DFT results

## Ra2Be4As3P (space group Amm2)
DFT-PBEsol results
transverse sound velocity v_t of the polycrystalline aggregate: 2.693 km s⁻¹
Debye temperature derived from elastic moduli: 329.4 K

## TiSnSe4 (space group C2/m), -1.2% biaxial strain in the (100) plane
rVV10 results
distance from Sn to its farthest first-shell neighbor: 2.796 Å
strain component in the direction normal to (100): 1.868 %

## YCo2GeAs (space group Fmm2)
DFT-HSE06 results
cell volume per atom: 15.7 A^3/atom

## Ga2AlP2As (space group I-4m2)
DFT-PBEsol results
enthalpy of formation: -0.42 eV per atom

## YPd2Al3 (space group P6/mmm), on the lattice of YCu2Al3
HSEsol results
computed bandgap: 0.00 eV

## LaScS2 (space group R-3m)
DFT-r2SCAN results
cell volume per atom: 21.3 A^3/atom

## V3CrMo (space group Cmcm)
MS2 results
remark: doubtful: it includes the strain energy of another functional's geometry
ΔH_mix relative to V3Cr2 (I4/mmm) and V3Mo2 (I4/mmm): 31.72 meV per atom

## KAgO2 (space group C2/c), +1% biaxial strain in the (001) plane
DFT-r2SCAN results
static relative permittivity: 6.2

## TiMoPd (space group P4/nmm)
PET-OMAD-S (machine-learned potential) results
enthalpy of formation: -0.43 eV per atom

## BSiPN4 (space group R3)
PET-MAD-S 1.6+D3(BJ) (machine-learned potential) results
enthalpy of formation: -1.01 eV per atom

## Zr2RuCo3 (space group R-3m)
DFT-HSE06 results
C44: 65.92 GPa
isotropic Poisson ratio (VRH): 0.346
polycrystalline P-wave velocity: 5.787 km s⁻¹
transverse sound velocity v_t of the polycrystalline aggregate: 2.811 km s⁻¹
Debye temperature derived from elastic moduli: 390.5 K

## LiHfRhPb (space group F-43m)
PBEsol on HSE06 bands + spin-orbit coupling results
electron mobility averaged over all directions at 300 K: 12.34 cm² V⁻¹ s⁻¹
directionally averaged hole mobility at 300 K: 82.74 cm² V⁻¹ s⁻¹

## Cs2TiI2Br4 (space group I4/mmm)
DFT-PBEsol results
hole effective mass (harmonic mean over directions): 0.927 mₑ
Voigt–Reuss–Hill shear modulus: 6.01 GPa
E_Hill: 15.28 GPa
C11: 20.69 GPa
C12: 5.37 GPa
C13: 8.35 GPa

## RuCu2Al3 (space group P-3m1)
DFT-PBEsol results
DOS within ~0.2 eV of E_F: 0.308 states/eV per atom
Voigt–Reuss–Hill shear modulus: 65.90 GPa
E_Hill: 173.8 GPa
C11: 290.2 GPa
C12: 114.7 GPa
C13: 83.09 GPa

## CuGePSe (space group R3m)
PET-OMat-S (machine-learned potential) results
enthalpy of formation: -0.16 eV per atom

## GaPS2Se2 (space group C2)
r²SCAN+D3(BJ) results
cell volume per atom: 23.9 A^3/atom

## Zn2Si2Sb3As (space group C2)
DFT-r2SCAN results
remark: doubtful
average ε_∞: 13.80
n_∞ (orientational average): 3.716

## Zn5STe4 (space group R3m)
DFT-HSE06 results
computed bandgap: 1.47 eV

## TaW5Mo2 (space group I4/mmm)
SCAN+rVV10 results
cell volume per atom: 15.8 A^3/atom

## AgAlSnTeS3 (space group P1)
DFT (LDA) results
remark: doubtful: it includes the strain energy of another functional's geometry
enthalpy of formation: -0.51 eV per atom

## SrNbNO2 (space group I4cm), -1% uniaxial strain along [110]
SevenNet-l3i5+D3(BJ) (machine-learned potential) results
E_strained − E_unstrained: 0.868 meV per atom
stress along the uniaxial loading direction (positive for tension): -2.041 GPa

## MgSc2Ti (space group P4/mmm)
DFT (LDA) results
DOS within ~0.2 eV of E_F: 1.115 states/eV per atom
⟨v_F⟩: 1.842 10⁵ m/s

## WMo2Se2Te4 (space group P3m1), +1% biaxial strain in the (0001) plane
r²SCAN+rVV10 results
strain component in the direction normal to (0001): -0.438 %

## Sc2PdGa3 (space group P3m1)
DFT-r2SCAN results
enthalpy of formation: -0.77 eV per atom

## CsCl-type LaIn
optB88-vdW results
DOS within ~0.2 eV of E_F: 0.618 states/eV per atom
⟨v_F⟩: 3.390 10⁵ m/s

## CsCuCdTe2 (space group Cmme)
DFT (LDA) results
remark: doubtful: it includes the strain energy of another functional's geometry
enthalpy of formation: -0.44 eV per atom

## Na2HgGeSe4 (space group I-42m)
DFT-PBEsol results
electron effective mass m*: 0.34 mₑ

## Sn3TeSe5 (space group R3), on the lattice of Pt3TeSe5
r²SCAN+D3(BJ) results
DOS within ~0.2 eV of E_F: 0.184 states/eV per atom

## SiGeSb (space group P-3m1)
optPBE-vdW results
DOS within ~0.2 eV of E_F: 0.056 states/eV per atom

## Lu2IrNi3 (space group R-3m)
DFT (LDA) results
DOS within ~0.2 eV of E_F: 0.927 states/eV per atom

## NiB4 (space group R-3m), +2% biaxial strain in the (0001) plane, other dimensions held
DFT-HSE06 results
remark: without LO-TO splitting
ω_max(Γ): 959 cm-1

## 4H(a)-tantalum(IV) selenide
mBEEF results
DOS within ~0.4 eV of E_F: 0.641 states/eV per atom